* alpha-Al2O3, O_i-Ga_Al pair, charge -1, spin 1/2, about C1 symmetry, nucleus: O with 3 Al at 1.85 to 2.05 Å and 1 O at 1.86 Å, part of the defect, 1.86 Å from the atom with the most spin: HSE06 (remark: this charge is never the stable one) ¹⁷O HFC principal value A_ii (lowest in magnitude) 9.98 MHz, intermediate-magnitude principal value of the ¹⁷O hyperfine tensor 10.4 MHz, ¹⁷O A-tensor eigenvalue of largest magnitude -227 MHz, core spin-polarisation contribution to A_iso(¹⁷O) 66.7 MHz
* HfZrO4 (space group Pc, monoclinic), Si_Hf-Al_Hf pair, polar orthorhombic phase, Hf and Zr in alternate (001) planes, charge 0, spin 1/2, about C1 symmetry, nucleus: O with 1 Hf at 2.05 Å, 1 Al at 2.08 Å, 1 Zr at 2.17 Å and 1 O at 2.19 Å, 2.19 Å from the atom with the most spin: HSE06 (remark: a lower, rearranged state exists) ¹⁷O HFC principal value A_ii (lowest in magnitude) -30.6 MHz, intermediate-magnitude principal value of the ¹⁷O hyperfine tensor -31.8 MHz, ¹⁷O A-tensor eigenvalue of largest magnitude -168 MHz, core spin-polarisation contribution to A_iso(¹⁷O) 38.7 MHz